Simulation summary

With DFT (r2SCAN), we obtain for Sn₄Mn₄YLa₂ [Immm] (remark: not the ground state) a net spin moment of 1.51 μ_B/atom. Calculations on a slab cut parallel to the (010) plane of NiY₂Ge (about 8 Å thick (on the ordered crystal's own axes), with Fe for the outermost Ni) with DFT-PBEsol yield a net spin moment of 0.18 μ_B/atom. With DFT-PBEsol, we obtain for the (100) surface of IrF4 [Fdd2] (7.0 Å film) a net spin moment of 0.47 μ_B/atom. Calculations on NiAsO₄ [I4₁md] with SCAN0 yield a net spin moment of 0.17 μ_B/atom.